* amorphous Ge41Si27Te32: r2SCAN with HSE06's shift (remark: a learned potential made the glass; this method failed a lab check: Tauc gap, between like materials) calculated Tauc-plot optical bandgap 0.499 eV
* amorphous In52Si26Sn12Zn10 oxide: r2SCAN with HSE06's shift (remark: a learned potential made the glass) calculated Tauc-plot optical bandgap 2.81 eV, refractive index at 633 nm 1.916
* a-(Ta₂O₅)₀.₂₁₄(ZrO₂)₀.₃₇₂(La₂O₃)₀.₁₆₆(SiO₂)₀.₂₄₈: r2SCAN with HSE06's shift (remark: a learned potential made the glass) calculated Tauc-plot optical bandgap 5.10 eV, refractive index at 633 nm 2.008
* a-(Ta₂O₅)₀.₅₀₄(GeO₂)₀.₄₉₆: r2SCAN with HSE06's shift (remark: a learned potential made the glass) calculated Tauc-plot optical bandgap 4.90 eV, refractive index at 633 nm 1.942
* a-(SiO₂)₀.₉₁₃(Al₂O₃)₀.₀₈₇: r2SCAN with HSE06's shift (remark: a learned potential made the glass) calculated Tauc-plot optical bandgap 7.08 eV, refractive index at 633 nm 1.489
* amorphous Si71Ca29 oxynitride with 61% N: r2SCAN with HSE06's shift (remark: a learned potential made the glass) calculated Tauc-plot optical bandgap 4.90 eV, refractive index at 633 nm 1.879
* a-(TiO₂)₀.₉₅₃(Nb₂O₅)₀.₀₄₇: r2SCAN with HSE06's shift (remark: a learned potential made the glass) calculated Tauc-plot optical bandgap 3.99 eV, refractive index at 633 nm 2.420
* a-(SiO₂)₀.₈₄₄(Al₂O₃)₀.₀₈₇(Na₂O)₀.₀₆₉: r2SCAN with HSE06's shift (remark: a learned potential made the glass) calculated Tauc-plot optical bandgap 6.84 eV, refractive index at 633 nm 1.477
* amorphous Nb75Hf25 oxide: r2SCAN with HSE06's shift (remark: a learned potential made the glass) calculated Tauc-plot optical bandgap 4.30 eV, refractive index at 633 nm 2.072
* a-(SiO₂)₀.₇₀₉(GeO₂)₀.₂₃₃(P₂O₅)₀.₀₅₈: r2SCAN with HSE06's shift (remark: a learned potential made the glass) calculated Tauc-plot optical bandgap 5.93 eV, refractive index at 633 nm 1.505
* amorphous Ge21Sn15Se64: r2SCAN with HSE06's shift (remark: a learned potential made the glass; this method failed a lab check: Tauc gap, between like materials) calculated Tauc-plot optical bandgap 1.23 eV
* a-Ge₄₃Se₅₇: r2SCAN with HSE06's shift (remark: a learned potential made the glass; this method failed a lab check: Tauc gap, between like materials) calculated Tauc-plot optical bandgap 1.20 eV
* a-Ga₁₄As₄₈Se₃₈: r2SCAN with HSE06's shift (remark: a learned potential made the glass; this method failed a lab check: Tauc gap, between like materials) calculated Tauc-plot optical bandgap 1.15 eV
* amorphous Ge33Sb28Se23S16: r2SCAN with HSE06's shift (remark: a learned potential made the glass; this method failed a lab check: Tauc gap, between like materials) calculated Tauc-plot optical bandgap 0.525 eV
* a-Sn₁₁Ge₅₀S₃₉: r2SCAN with HSE06's shift (remark: a learned potential made the glass; this method failed a lab check: Tauc gap, between like materials) calculated Tauc-plot optical bandgap 0.788 eV
* a-(In₂O₃)₀.₃₂₅(WO₃)₀.₂₅₂(SnO₂)₀.₂₃₈(ZnO)₀.₁₈₅: r2SCAN with HSE06's shift (remark: a learned potential made the glass) calculated Tauc-plot optical bandgap 3.35 eV, refractive index at 633 nm 2.090